## SrF2(111), ligand transfer F* + Hacac → acac* + HF, which hands acac to a top Sr atom (originally bonded to 7 F), 1.29 nm² cell
r2SCAN+rVV10 results
remark: the saddle may be that of another motion
interatomic O-Sr distance in the activated complex (bond made by the reaction): 3.22 angstrom
interatomic H-F distance in the activated complex (bond made by the reaction): 0.94 angstrom
H-O separation at the saddle point (bond broken in the reaction): 2.26 angstrom
lower bound on ν‡, the imaginary frequency at the saddle point: 174 cm-1

## OH-terminated amorphous InGaZnO4 (6.9 OH nm⁻²), surface O atom (bonded to Ga, and to Ta of the adsorbate; 0.6 Å above the adsorbate-free surface's top heavy atom) beside the adsorbed product of the step O-H* + O-Ta(NtBu)(NEt2)2* → (O)2Ta(NtBu)(NEt2)* + HNEt2 (earlier: Ta(NtBu)(NEt2)3 binds at O-H and loses NEt2 as HNEt2), coverage 0.86 per nm²
PBEsol ΔSCF on r2SCAN+rVV10 geometries results
remark: its lab check passed, but had no case like this; one small patch, and a learned potential made the glass; the surface is metastable, as it has a lower form; the product may have lower forms
O 1s core-level binding energy (CLBE, from the surface's pre-adsorption vacuum level, aligned to one measured peak): 534.76 eV
oxygen 1s core-electron binding energy shift (ΔCEBE) from the same level in the substrate: 0.12 eV

## a-In-Ga-O (cation ratio In:Ga = 3:1), O atom (bonded to 1 In and 2 Ga; 2.84 Å from the defect) at an O vacancy with one H 3.6 Å away (charge -1; as H on metal; the missing O was bonded to 3 In and 1 Ga; the metals nearest to the vacant site are Ga at 1.3 Å, In at 1.7 Å, In at 2.6 Å, In at 2.6 Å and In at 3.7 Å)
r2SCAN meta-GGA results
remark: such values missed their lab check; a learned potential made the glass; metals trap two of the electrons, and in HSE06 such forms are almost never as stable as charge +1
¹⁷O quadrupolar coupling constant C_Q: 5.70 MHz
EFG asymmetry parameter η: 0.82

## anatase TiO2 supercell of 16 formula units with 1 Ti replaced by Bi and 1 H added interstitially, lowest arrangement found, stress-free, space group Pm
HSE06 on r2SCAN+rVV10 geometries results
remark: not checked against measurements
computed electronic band gap: 2.49 eV

## a-Ga-Zn-O (cation ratio Ga:Zn = 1:2), H on metal at interstitial H (charge -1)
r2SCAN meta-GGA results
remark: such values missed their lab check, which had only other elements; a learned potential made the glass; some sites include a lasting rearrangement of the glass; most sites probably have a lower form
mean abs(C_Q) for ²H over 29 sites: 0.064 MHz
minimum magnitude of the ²H quadrupolar coupling constant C_Q over 29 sites: 0.039 MHz
highest absolute value of C_Q(²H) across 29 sites: 0.083 MHz
variability (1 SD) in the magnitude of the ²H QCC (C_Q) across 29 sites: 0.013 MHz
mean magnitude of the nuclear quadrupole coupling constant C_Q of ²H over the 3 sites bonded to 1 Ga: 0.077 MHz
average of abs(C_Q) for hydrogen-2 over the 7 sites where it is bound to 1 Ga and 1 Zn: 0.069 MHz

## free-standing ZrO2 slab (parent phase: monoclinic P21/c, orientation: (001), cation layers: 6), 2×1 cell, bare, doped with 1 Be for Zr and 1 O vacancy per 54 Å² cell, dopants in the second cation layer
one-shot HSE06 on r2SCAN+rVV10 orbitals and geometries results
remark: not checked against measurements; the k-mesh can miss a band edge
E_vac − E_VBM at the surface closest to the dopants: 8.82 eV
VBM depth below the far-side vacuum level: 8.87 eV
χ (dopant-side surface): 3.39 eV
χ (surface far from the dopants): 3.43 eV
computed electronic band gap (counting any surface states): 5.43 eV

## a-In-Zn-O (cation ratio In:Zn = 1:3), O atom (neighbours Zn at 1.89 Å (which has 4 O), Zn at 1.95 Å (4 O), In at 2.09 Å (5 O), Zn at 2.10 Å (5 O)), defect-free, quenched sample 7, 1 eV broadening, energy scale calibrated to ZnO's measured peak
r2SCAN with a full core hole results
remark: such values missed their lab check; a learned potential made the glass
O K-edge absorption onset at a cross section of 0.25 Mb: 531.57 eV
normalized first moment of the O K-edge XAS spectrum over 528–548 eV: 538.93 eV
E_peak (O K-edge XAS, peak 1 of 3): 537.3 eV
energy of the 2nd of 3 maxima in the oxygen K-edge X-ray absorption spectrum: 541.7 eV
O K-edge XANES peak position (peak 3 of 3): 546.8 eV

## sinoite (Si2N2O), F on the O site, net spin 1 μB at charge 0 and 0 μB at charge -1, in a metastable form at charge -1
HISS results
remark: one charge is never the lowest (negative U); such barriers missed their lab check, and real ones can be far lower
ΔEb for electron capture, q = 0 (classical, from potential energy curves along the configuration coordinate): 0.08 eV
Marcus-theory energy barrier to electron capture, initial charge 0: 0.08 eV
Eb (Marcus), hole capture, q = -1: 2.27 eV

## ordered Hf0.5Zr0.5O2 in Pc, defect pair of Ta on the Hf site and Y on the Zr site, polar orthorhombic phase, Hf and Zr in alternate (001) planes, charge -1, spin 1/2, about C1 symmetry, nucleus: Hf with 7 O at 2.05 to 2.28 Å, 3.79 Å from the atom with the most spin
HSE06 hybrid DFT results
remark: hardly checked against measurements for such a metal; the isotropic part lacks core polarization
smallest-magnitude principal value of the ¹⁷⁷Hf hyperfine tensor: 2.75 MHz
hafnium-177 hyperfine interaction tensor eigenvalue with the middle absolute value: 2.90 MHz
¹⁷⁷Hf HFC principal value Aii (greatest in magnitude): 4.02 MHz

## Q³ α-cristobalite SiO2(101) surface (4.9 SiOH nm⁻²), band of the Hf-O stretch of OH bonded to Hf and Ta (mixed with the Ta-O stretch of OH bonded to Hf and Ta; one mode per cell) at the reacting site after the step Ta-O-H* + HfCl4 → Ta-O-HfCl3* + HCl (earlier: TaCl5 binds at O-H and loses Cl as HCl, then H2O replaces the grafted group's Cl with OH, releasing HCl (four times)), 1.6 nm² cell
DFT (PBEsol) results
remark: not checked against measurements; the product may have lower forms
infrared intensity I⊥ (per cell, field perpendicular to the surface plane): 0.6 km/mol

## ZrCl4 adsorbed on bare InAs(110), coverage 0.64 per nm², intact
HSE06-D3//r2SCAN+rVV10 results
remark: the same calculation in r2SCAN+rVV10 missed its lab check
adsorption energy (negative if bound): -1.60 eV

## layered hexagonal (held flat) GaN with Mg on 8.33% of the cation sites and Ge on 8.33% of the cation sites, stress-free, one quasi-random Ga40Mg4Ge4N48 cell
DFT-LDA results
remark: not checked against measurements
total energy difference with respect to the wurtzite phase: 425.9 meV per formula unit

## layered hexagonal (held flat) GaN with Ca on 16.7% of the cation sites and Si on 16.7% of the cation sites, clamped to the wurtzite phase's (0001) plane at +2% biaxial strain, one quasi-random Ga32Ca8Si8N48 cell
r2SCAN+rVV10 results
cell volume divided by the number of cation sites: 22.92 Å³
c/a: 1.476
(σxx + σyy)/2 with z along the plane normal, tensile positive: -7.1 GPa

## adsorbate-free Al(111) surface, ordered monolayer of the thiol C11H24S (R-SH → RS* + ½ H2, R = undecyl)
rev-vdW-DF2 results
remark: not checked against measurements; a thicker slab binds a little more weakly; a small difference, which magnifies errors
reaction energy per additional molecule as coverage goes from 3.63 to 4.15 nm⁻² (negative if favourable): -1.7 eV
reaction energy per additional molecule as coverage goes from 4.15 to 4.84 nm⁻² (negative if favourable): -1.6 eV

## otherwise H-terminated Si(110), band of the bend of SiH bonded to three Si (4 modes per cell) beside the reacting site before the step SiH2Cl2(g) → SiH2Cl* + Cl* (at two bonded surface atoms (bare Si and bare Si)), 1.3 nm² cell
r2SCAN+rVV10 results
harmonic wave number of the lowest-energy mode in the band: 605 cm-1
harmonic wavenumber of the highest mode in the band: 642 cm-1

## β-Si3N4, defect pair of Al on the Si site and C on the Si site, net spin 1 μB at charge 0 and 0 μB at charge -1, in a metastable form at charge -1
HISS results
remark: such values missed their lab check
emission bandwidth at 0 K for electron capture by a center of charge 0: 0.69 eV
free-to-bound emission linewidth at 0 K (hole capture in charge state -1): 0.66 eV